Calculated properties

Q: What does HSE06 hybrid DFT give for Ru on Ga's site in GaAlSb2 (P-4m2) (an ordered alloy) (remark: spin-orbit coupling matters here, and is left out; less sure for a partly filled d or f shell; a charge may not be stable)?
A: The (-1/-2) defect level above the top of the valence band is 1.05 eV and the (-1/-2) defect level below the bottom of the conduction band is 0.04 eV.

Task: estimate the r2SCAN meta-GGA result for C migration by the vacancy mechanism in theta-Al2O3 (C2/m) (path: the lowest for long-range travel along one line, on O's site, paired with a vacancy of O, charge -2) (remark: a rival form or path lies close; not checked against measurements).
Answer: pressure derivative of the migration barrier, dE_m/dP -3.1 Å³, strain derivative of the migration barrier for biaxial strain in the (001) plane (tensile positive) 242 meV/% and slope of the hopping barrier versus tensile strain for uniaxial loading along [100] 191 meV/%

Q: What does HSE06 ΔSCF on r2SCAN+rVV10 geometries give for an N atom (in a molecule with no bond to the surface; bonded to C and W; one of 2 alike) of intact adsorbed W(NtBu)2(NMe2)2 on (101) surface of α-cristobalite SiO2 bearing 2.4 trimethylsiloxy and 2.4 OH groups per square nanometer (coverage 0.61 × 10¹⁴ cm⁻²) (remark: its lab check passed, but had no case like this; one of several forms of this termination)?
A: The N 1s BE (vs. E_vac of the adsorbate-free surface, one-point calibration to experiment) is 401.38 eV.

Q: What does RPBE//rev-vdW-DF2 give for the bond scission of adsorbed CF4 that gives CF3* and F* on rhodium (100) (remark: the program warned about an electronic state)?
A: The barrier height from the adsorbed reactant to the transition state is 1.86 eV and the apparent activation energy relative to the gas-phase reactant is 1.94 eV.

Q: What does r2SCAN ΔSCF on HSE06 geometries give for an O atom (bonded to 1 Si at 1.67 Å, 1 Zn at 1.89 Å and 1 In at 2.08 Å; 2.6 Å from the defect's centre; 0.5 Å into the amorphous SiO2 from the interface) at an O vacancy with added 2 F (charge 0; 1.8 Å into the amorphous SiO2 from the interface) in a stack of amorphous SiO2 on an amorphous InGaZnO4 substrate (structural model 2) (remark: atoms' shifts narrowly missed their lab check; one small model of the interface; includes this model's interface dipole)?
A: The O 1s chemical shift from the average binding energy in the bulk-like region of the amorphous InGaZnO4 in the absence of the defect is 0.57 eV.

Q: What does DD-r2SCAN give for the vacancy–nitrogen complex (V_{O}–N_{O}) in beta-Ga2O3 (C2/m) (O sites with 4 Ga ligands, mean bond length 2.01 Å, and 3 Ga ligands, mean bond length 1.87 Å, net spin moment 1 μB when the charge is +2 and 0 μB when it is +1, metastable geometry at charge +1) (remark: such values missed their lab check)?
A: The E(q = +2, R_eq of q = +1) − E(q = +2, R_eq of q = +2) is 1.16 eV, the Huang–Rhys factor for lattice relaxation after the charge-state change +1 → +2, evaluated in charge state +2 is 26, the effective phonon energy at charge +2, +2/+1 configuration coordinate is 38 meV, the E(q = +1, R_eq of q = +2) − E(q = +1, R_eq of q = +1) is 1.18 eV, the Huang–Rhys factor for lattice relaxation after the charge-state change +2 → +1, evaluated in charge state +1 is 26 and the effective phonon energy at charge +1, +2/+1 configuration coordinate is 39 meV.

Q: What does DD-RSH-CAM give for a palladium-for-zinc substitution (Pd_{Zn}) in ZnTe?
A: The d_NN(Pd–Te) at q = -2 is 2.57 Å and the magnitude of the Pd displacement from its lattice site for defect charge -2 is 0.01 Å.

Task: estimate the rev-vdW-DF2 result for C2H5* → CH3CH* + H* on Si-terminated HfSi(210) (b < c < a) (remark: this method missed its lab check).
Answer: barrier height from the adsorbed reactant to the transition state 0.69 eV

Task: estimate the LAK on r2SCAN geometries result for an O atom (bonded to 3 Zn; 3.23 Å from the defect) at interstitial H (charge +1; as a hydroxyl; nearest metals Zn at 2.3 Å, Zn at 2.4 Å, Ga at 2.8 Å, Zn at 3.1 Å and Ga at 3.2 Å) in amorphous In-Ga-Zn-O (In:Ga:Zn = 1:1:2) (remark: such values missed their lab check; a learned potential made the glass).
Answer: ¹⁷O quadrupolar coupling constant C_Q 5.07 MHz

Q: What does r2SCAN meta-GGA give for an O atom (bonded to 1 In, 1 Ga and 1 Zn at 1.84 to 2.07 Å) in amorphous In-Ga-Zn-O (In:Ga:Zn = 2:3:1) (pristine, quenched model 8) (remark: such values missed their lab check; a learned potential made the glass)?
A: The ¹⁷O quadrupolar coupling constant C_Q is 5.66 MHz and the EFG tensor asymmetry is 0.77.

Task: estimate the r2SCAN+rVV10 + harmonic transition-state theory on rescaled r2SCAN geometries and vibrations result for migration of the fluorine interstitial in Ta2AlC (P63/mmc) (highest-D direction, (001) in-plane, exposed to HF and H2 each at 1 bar, Henrian behavior and no compound precipitation assumed) (remark: not checked against measurements; one saddle of the network is mostly a move of host atoms, with an assumed prefactor).
Answer: log₁₀[Φ/(atoms m⁻¹ s⁻¹)] at 100 °C -7.4, log₁₀[Φ/(atoms m⁻¹ s⁻¹)] at 400 °C 3.8 and log₁₀[Φ/(atoms m⁻¹ s⁻¹)] at 800 °C 9.1

Task: estimate the r2SCAN with a full core hole result for an O atom (of a hydroxyl; neighbours Ga at 1.90 Å (which has 4 O), Zn at 1.97 Å (4 O); H at 1.032 Å; 1.03 Å from the defect) at interstitial H (charge +1; as a hydroxyl; nearest metals Ga at 2.3 Å, Zn at 2.3 Å, Ga at 2.7 Å, Ga at 3.0 Å and Ga at 3.6 Å) in amorphous oxide of Ga and Zn in the atomic ratio 5:1 (remark: such values missed their lab check; a learned potential made the glass).
Answer: chemical shift of the O K absorption edge onset vs. the same atom with the defect absent 0.96 eV and shift in the center of gravity of the O K-edge absorption relative to the same atom without the defect 1.19 eV

Q: What does PBEsol on r2SCAN geometries give for an interstitial zinc atom (Zn_{i}) in VN (P-6m2) (remark: not checked against measurements; a structure wasn't relaxed in its final electronic state)?
A: The solution energy of Zn relative to bulk Zn is 9.85 eV.

Task: estimate the DFT (PBEsol) result for a cluster of 2 Al atoms on the bare RuO2(110) surface (remark: the slab's magnetism may be an artefact; the same calculation in r2SCAN+rVV10 missed its lab check; reactions weren't searched for, so a lower one may exist).
Answer: energy of a surface-bond-breaking form relative to the ground-state intact form -0.50 eV

Task: estimate the HSE06 hybrid DFT result for a nitrogen-for-oxygen substitution (N_{O}) in ordered Hf0.5Zr0.5O2 (Pc) (initially on an O site coordinated by 2 Hf + 2 Zr (mean bond 2.19 Å), after trapping an electron on an O site with 2 Hf + 2 Zr (mean bond 2.19 Å), magnetic moment 0 μB for q = +5 and 1 μB for q = +4, q = +4 in its metastable geometry) (remark: it has rearranged away from the named sites; one charge is never the lowest (negative U); an unsure charge correction; a lower structure may be missing).
Answer: configuration-coordinate difference ΔQ between the q = +5 and q = +4 equilibrium geometries 5.35 amu^½ Å and max. atomic displacement, +5/+4 0.32 Å

Task: estimate the HSE06 ΔSCF result for an O atom (bonded to 3 Al at 1.77 to 2.01 Å; 4.1 Å from the defect's centre; 4.1 Å into the amorphous Al2O3 from the other interface) at an O vacancy (charge +2; 5.2 Å into the amorphous Al2O3 from the interface) in a stack of amorphous InGa3Zn2O8 capped with amorphous Al2O3 (remark: atoms' shifts narrowly missed their lab check; one small model of the interface).
Answer: change in the same atom's O 1s binding energy on introducing the defect 1.99 eV

Q: What does HSE06 hybrid DFT give for a Si dangling bond (backed by three C) with added NH2 near the interface of Al2O3 on 4H-SiC(0001) (0.9 Å inside 4H-SiC from interface 1, Al2O3/4H-SiC on the (0001) Si face) (remark: one site in one model; the passivant also bonds to other atoms; its depth differs with its charge)?
A: The net spin magnetic moment in charge state 0 is 0.00 μB.

Q: What does TASK give for H at an interstitial site near the interface between (001)-oriented bixbyite In2O3 and an amorphous Al2O3 overlayer (depth of 4.9 Å in amorphous Al2O3 from interface 2, 1 O neighbor(s) in charge state +1, 2 Al neighbor(s) in charge state -1) (remark: one site in one model; its depth differs with its charge; the same calculation in HSE06 missed its lab check)?
A: The effective correlation energy U for defect charge q = 0 is -2.99 eV.

Task: estimate the HSE06 hybrid DFT result for a cobalt-for-lithium substitution (Co_{Li}) in ferroelectric LiTaO3 (chemical potentials referenced to the elemental phases) (remark: a hybrid suits this metal reservoir poorly; not checked against measurements).
Answer: formation energy for E_F in the middle of the band gap 0.88 eV, stable charge state q at midgap E_F 1 e, formation energy at the VBM for charge state +4 -5.10 eV, formation energy at the VBM for charge state +3 -4.69 eV, formation energy at the VBM for charge state +2 -3.74 eV and formation energy at the VBM for charge state +1 -1.83 eV

Task: estimate the r2SCAN meta-GGA result for an In atom (bonded to 6 O; 2.58 Å from the defect) at interstitial H (charge -1; as a hydroxyl; nearest metals In at 2.4 Å, In at 2.6 Å, Zn at 2.7 Å, Zn at 2.7 Å and In at 2.8 Å) in amorphous oxide of In and Zn in the atomic ratio 2:1 (remark: such values missed their lab check, which had only other elements; a learned potential made the glass; it may ionize in a larger cell; metals trap two of the electrons, and in HSE06 such forms are almost never as stable as charge +1).
Answer: ¹¹⁵In quadrupolar coupling constant C_Q 151 MHz and EFG tensor asymmetry 0.51

Q: What does LDA on r2SCAN+rVV10 geometries give for a short-circuited TiN(111)/Al0.67Sc0.33N(0001)/TiN(111) capacitor with a wurtzite film and Ti-terminated electrodes (8 cation planes thick, ordered alloy with zigzag chains of the rarer cation, rock-salt TiN strained to fit the film, abrupt single-domain model, with W in place of the metal of the electrode's first plane at its top interface) (remark: not checked against measurements; the electrode is strained by up to 5.6%; an electrode reconstructed)?
A: The polarisation-induced change in mean electron barrier Δφ_n (both interfaces, up state minus down state) is -0.13 eV and the energy difference between the two polarisation directions (upward minus downward) is -1.01 J/m^2.

Q: What does DFT (PBEsol) give for Mn at the Σ5 (001) twist boundary in body-centred cubic Mo (areal solute density 1/0.99 nm⁻²) (remark: only its sign in r2SCAN was checked against measurements)?
A: The Δ(2γ_int) per solute atom in the Rice-Wang model, solute in the as-cleaved position (negative = embrittling) is 0.29 eV.

Task: estimate the TASK result for an In vacancy near the interface of Al2O3 on cation-terminated In0.5Ga0.5As(001) (0.3 Å into the In0.5Ga0.5As from interface 2, the lower cation-terminated (001) face of In0.5Ga0.5As against Al2O3, at a site bonded to 2 As + 3 O) (remark: one site in one model; a metastable level in HSE06; the defect moves or rebonds away from this site; includes a wider rearrangement of the stack; not converged with the cell's size; the same calculation in HSE06 missed its lab check).
Answer: E_t − E_v (+1/0), In0.5Ga0.5As 0.80 eV

Q: What does HSE06 on r2SCAN+rVV10 geometries give for Hf0.5Zr0.5O2 in the centrosymmetric orthorhombic Pbcn structure with lanthanum substituting for 3.12% of the cations and fluorine for 1.56% of the anions (no applied stress, one SQS realization with cell contents Zr16Hf15LaO63F) (remark: not checked against measurements)?
A: The offset of the highest occupied level from that of the polar Pca2_1 phase, aligned at the anions is -0.29 eV and the conduction band edge relative to that of the polar Pca21 phase, with levels aligned at the anions is 0.19 eV.